trinickel silicide [Pm-3m], L1_2 structure, uniaxial tension along [110], all other stress components relaxed
functional: DFT-r2SCAN
Young's modulus E in the linear elastic regime: 327 GPa

pentatitanium trisilicide [P63/mcm], Mn5Si3 structure, under uniaxial tensile stress along [2-1-10]
functional: DFT-r2SCAN
Young's modulus E in the linear elastic regime: 251 GPa

TiO2 [P42/mnm], rutile-type structure, in tension along [100], other stresses relaxed
functional: DFT-r2SCAN
Young's modulus E in the linear elastic regime: 153 GPa

sodium chloride [Fm-3m], tensile axis ∥ [111], all other σij = 0
functional: DFT-r2SCAN
Young's modulus E in the linear elastic regime: 38 GPa